Simulation summary

r2SCAN ΔSCF on r2SCAN+rVV10 geometries predicts that a surface Zr atom (bonded to 6 O, and to O of the adsorbate; 1.1 Å below the adsorbate-free surface's top heavy atom) beside reacted acetylacetone (enol) (split into C5H7O2 (on Zr) and H (on O)) on bare m-ZrO2(001) surface (adsorbate coverage of 0.93 per nm²) (remark: its lab check passed, but had no case like this; the surface is metastable, as it has a lower form; its calibration, in a metal, may not carry over; other products may be lower; less sure for a transition metal in a compound) has a core-level Zr 3d5/2 binding energy (from the vacuum level of the adsorbate-free surface, calibrated to one measured line) of 187.18 eV.